First-principles data

Si0.5Ge0.5(100)-(2×1), with one H on each dimer atom, then modified (added HF: 0.8 per nm²), recoil ejection of SiHF from the surface, kick along the outward normal to the group SiHF as a whole, which has 2 Si-Si bonds to the surface and whose Si lies 1.47 Å below the highest atom, 1.22 nm² cell at 0 K, one trajectory after a recoil of 7.019 eV by r2SCAN molecular dynamics -> SiHF height at 151.3 fs relative to its initial position 3.51 Å